Calculations on an O atom (bonded to 3 In and 1 Ga; 3.90 Å from the defect) at an O vacancy holding one H (charge +1; as H on metal; the missing O was bonded to 1 In, 1 Ga and 1 Zn; nearest metals Ga at 1.8 Å, In at 2.1 Å, Zn at 2.3 Å, Ga at 3.1 Å and In at 3.7 Å) in amorphous In-Ga-Zn oxide (In:Ga:Zn = 3:2:1) with r2SCAN (remark: such values missed their lab check; a learned potential made the glass; the sign means little, as η is near 1) yield a quadrupole coupling C_Q of ¹⁷O of 2.33 MHz and a field-gradient asymmetry η of 0.90.

With harmonic transition-state theory on rev-vdW-DF2, we obtain for the reaction Ru(CH2CHCHCH2)(PhEt)* → Ru(CH2CHCHCH)(PhEt)* + H* on Ru(10-15) precovered with 1.2 PhEt per nm² (1.69 nm² cell, PhEt: ethylbenzene) (remark: this method missed its lab check on clean surfaces' barriers; may be too fast, as any rise to the separated fragments isn't counted) a log10 of the reaction probability per collision from the gas (300 °C, if the layer doesn't block it) of 0.0.